| Compound | Case | Method | Remark | Nearest-neighbour distance d$_{NN}$ of F (neighbour: Ge), charge +2 [Å] |
|---|---|---|---|---|
| hexagonal GeO$_2$ | F at an interstitial site (F$_{i}$) | r2SCAN meta-GGA | the guest may have taken a host atom's site | 1.86 |